With HSE06, we obtain for tetragonal YAg₂GaS₄ (No. 82) (remark: without LO-TO splitting) a maximum zone-center phonon frequency (no LO-TO splitting) of 350 cm⁻¹.

Calculations on rhombohedral ordered Ge₀.₇₅Sn₀.₂₅Te (No. 166) with r2SCAN+rVV10 (remark: doubtful: the gap is so narrow that the bands may be crossed or inverted) yield a calculated minimum direct energy gap of 0.093 eV.

Calculations on rhombohedral Sc₂ZnHfO₆ (No. 146) with MACE-MPA-0+D3(BJ) (machine-learned potential) yield a G_H of 61.97 GPa, a modulus of elasticity (Hill average) of 164.6 GPa, an elastic stiffness coefficient c11 of 273.4 GPa, an elastic stiffness coefficient c12 of 140.9 GPa, an elastic stiffness coefficient c13 of 102.8 GPa and an elastic stiffness coefficient c33 of 214.6 GPa.

With MACE-MPA-0 (machine-learned potential), we obtain for rhombohedral CdZnIn₄O₈ (No. 160) a formation enthalpy of -1.61 eV/atom.

Calculations on monoclinic Pt₅Ga (No. 12) with r²SCAN yield a volume of 15.1 Å³/atom.

With HSE06, we obtain for rhombohedral Au₂SiSb (No. 166) (lattice parameters set to Au₂GeSb values) a calculated band gap of 0.00 eV.

With PET-MAD-S 1.6 (machine-learned potential), we obtain for trigonal InGa₅P₃As₃ (No. 156) an elastic stiffness coefficient c44 of 33.50 GPa, a ν (Hill average) of 0.251, an empirical-model Hv of 6.152 GPa, a v_L (polycrystal) of 5.041 km/s, a transverse wave speed c_T in a polycrystalline solid of 2.906 km/s and a θ_D from the mean sound velocity of 340.8 K.

Calculations on hexagonal SrAuSn (No. 194) (lattice parameters set to BaAuSn values) with PBEsol yield a ρλ along the c-axis of 27.02 10⁻¹⁶ Ω m².

Calculations on trigonal Mg₂Zn₂S₃Se (No. 156) with PBEsol yield a lowest Γ-point phonon frequency excluding acoustic modes (imaginary reported as negative) of 39.84 cm⁻¹.

With WC, we obtain for tetragonal Zr₂Bi (No. 139) (remark: doubtful: it includes the strain energy of another functional's geometry) a formation enthalpy of -0.40 eV/atom.

Calculations on Sn5Ge4Si (Imm2) (+2.25% shear strain between [001] and [100]) with r²SCAN (remark: without LO-TO splitting) yield a maximum zone-center phonon frequency (no LO-TO splitting) of 346 cm⁻¹.

With MS2, we obtain for orthorhombic GaAl₃PAs₃ (No. 25) a volume of 22.3 Å³/atom.

With r²SCAN, we obtain for tetragonal CaIrNiP₂ (No. 119) a calculated band gap of 0.00 eV.

With r2SCAN+rVV10, we obtain for 2H-MoTe₂ (No. 194) (ε_[1-100] = -1.5%, uniaxial) an average strain perpendicular to the loading direction of 0.338 %.

Calculations on orthorhombic perovskite LaGaO₃ ((001) biaxial strain, ε = -0.75%) with PBEsol yield a calculated minimum direct energy gap of 3.835 eV. In experiments on unstrained LaGaO3 (orthorhombic perovskite, Pnma), the band gap is 4.4 eV.

With HSE06, we obtain for rhombohedral Sr₂PtPd₃ (No. 166) a volume of 20.3 Å³/atom.

Calculations on tetragonal Be₂Hg₂ZnS₅ (No. 119) with PBE0 yield a calculated band gap of 2.75 eV.

Calculations on ThCr2Si2-type LaCo₂P₂ with PBEsol yield a volume of 15.4 Å³/atom.

With PBEsol, we obtain for tetragonal CaCu₂Ge₂ (No. 139) a ρλ along the c-axis of 9.291 10⁻¹⁶ Ω m².

With HSE06, we obtain for cubic B₄SbAs₃ (No. 215) (remark: doubtful: it includes the strain energy of another functional's geometry) a formation energy referenced to the F-43m phases of BAs and BSb of 55.53 meV/atom.

Calculations on YPd5Ge (P4/mmm) with PBEsol yield a formation enthalpy of -0.75 eV/atom.

With r²SCAN, we obtain for tetragonal AgLiCdSiS₄ (No. 82) a calculated density of 3.731 g cm⁻³, a mean nearest-neighbor separation of 2.275 Å, a unit cell dimension a of 5.513 Å, a lattice constant c of 11.23 Å and a ⟨d⟩ from the Li site to its 4 NNs of 2.410 Å.

With r²SCAN, we obtain for BaTiMnAs2O (Pmmm) a unit cell dimension a of 3.969 Å, a unit-cell parameter b of 4.181 Å, a lattice constant c of 7.152 Å, a calculated density of 5.680 g cm⁻³ and a mean nearest-neighbor separation of 2.457 Å.

With r²SCAN, we obtain for orthorhombic BaAgSO (No. 47) a calculated density of 5.508 g cm⁻³, a mean nearest-neighbor separation of 2.507 Å, a mean O–neighbor distance (2 nearest neighbors) of 2.297 Å and a mean S–neighbor distance (2 nearest neighbors) of 2.360 Å.